{"compound": "4H-SiC", "space_group": "P63mc", "system": "Ir on Si's site, on the 2b site with 4 C neighbours at a mean 1.89 Å, in the growth that favours it most, with chemical potentials relative to the elements of -0.87 eV for Ir and -0.59 eV for Si", "method": "r²SCAN with HSE06 band edges", "remark": "the defect may not keep this charge in a larger cell; not checked against measurements", "formation energy with Fermi level at valence band top (charge +2) [eV]": 3.73}
{"compound": "amorphous HfO2 with 6.7 OH groups/nm²", "system": "O atom (bonded to C and Si, and to Hf of the surface) of intact adsorbed SiMe3(OEt), at a coverage of 0.84/nm²", "method": "r²SCAN+rVV10", "remark": "one small patch, and a learned potential made the glass", "bond length O-C [Å]": 1.45, "bond length O-Si [Å]": 1.70, "bond length O-Hf (to the surface) [Å]": 2.42, "height above the adsorbate-free surface's top heavy atom [Å]": -1.2}